Simulation summary

DFT-r2SCAN run on cubic Pd4InGa3Sn4 [P-43m] finished: density = 8.247 g/cm³, mean distance to the nearest neighbour = 2.697 Å, lattice constant a = 6.270 Å, mean distance from In to its 4 nearest neighbours = 2.771 Å, mean distance from Ga to its 4 nearest neighbours = 2.697 Å
DFT-r2SCAN run on Cd2SeTe [I-42d] finished: density = 5.607 g/cm³, mean distance to the nearest neighbour = 2.711 Å, lattice constant a = 6.347 Å, lattice constant c = 12.69 Å, mean distance from the Cd site to its 4 nearest neighbours = 2.750 Å